Formula; Case; Theory; Remark; Result
Mn_Ru substitutional defect at the coincidence-site interface of RuAl(110) and TiN(111) with Ti termination of TiN; interfacial solute density of one atom per 1.64 nm², 13:21 surface cells in coincidence at 11.3°, TiN side strained by 1.7% and -1.2%; DFT (r2SCAN); "not checked against measurements; an idealized interface, with no sites tried inside the TiN; the conductor would break within itself first"; free-surface segregation energy from a substitutional site in bulk RuAl (negative if bound), solute on the RuAl fracture surface -0.55 eV
Cl substituting for Ru at the coincidence interface of RuAl(110) with Si-terminated 3C-SiC(111); interfacial solute density of one atom per 1.64 nm², 13:20 surface cells in coincidence at 16.1°, SiC side strained by 0.8% and -1.3%; DFT (r2SCAN); "not checked against measurements; an idealized interface, with no sites tried inside the SiC; the host has moments that may be an artifact"; free-surface segregation energy from a substitutional site in bulk RuAl (negative if bound), solute on the RuAl fracture surface -4.69 eV
Si_Ru substitutional defect at the coincidence-site interface of RuAl(110) and Ta-terminated WC-structured TaN(0001); interfacial solute density of one atom per 1.51 nm², 6:10 surface cells in coincidence at 24.7°, TaN side strained by 1.6% and -0.5%; DFT (r2SCAN); "not checked against measurements; an idealized interface, with no sites tried inside the TaN; a lower, rearranged form isn't counted; the host has moments that may be an artifact; the conductor would break within itself first"; E_seg at the TaN fracture surface vs. a bulk RuAl substitutional site (negative = bound) -0.71 eV
Mn substituting for Ru at the metastable form of the coincidence interface of RuAl(110) with O-terminated α-quartz SiO2(0001); interfacial solute density of one atom per 1.26 nm², 10:6 surface cells in coincidence at 0°, SiO2 side strained by 1.1% and -1%; DFT (r2SCAN); "not checked against measurements; an idealized interface, with no sites tried inside the SiO2; the partner has distorted; the clean interface may be only metastable; the host has moments that may be an artifact; the interface was relaxed in a higher electronic state; the conductor would break within itself first; the fracture surfaces are metastable; the bare oxygen-rich face may have a lower form"; free-surface segregation energy from a substitutional site in bulk RuAl (negative if bound), solute on the RuAl fracture surface -1.36 eV